Pt3S8Zr in P-3m1 by r2SCAN+D3(BJ) -> V/N 19.9 Å³ per atom
GaLiSSe in I212121 by DFT (PBEsol) -> formation energy from the elements -0.96 eV/atom
Ag3Au in Pmm2 by SCAN+rVV10 -> computed electronic band gap 0.00 eV
Cl4Cs2F2Se in I4/mmm by r2SCAN meta-GGA -> unit-cell parameter a 7.125 Å, unit-cell parameter c 10.30 Å, volumetric mass density 3.330 g/cm^3, avg. NN distance rNN 2.523 Å, mean nearest-neighbour distance of Cl 2.436 Å
Pb5Se6Zn in C2/m by DFT (PBEsol) (remark: doubtful) -> electron effective mass m* 0.16 m_e
AuSiSr in P63/mmc by DFT (PBEsol) -> formation energy from the elements -0.66 eV/atom
WTa3Se4Te4 in P3m1 by HSE06 hybrid DFT -> D(E) averaged from about 0.4 eV below to about 0.4 eV above EF 0.484 states/eV per atom
CaYTeSe in R3m by rev-vdW-DF2 -> D(E) averaged from about 0.2 eV below to about 0.2 eV above EF 0.403 states/eV per atom, mean Fermi velocity ⟨vF⟩ 5.659 10⁵ m/s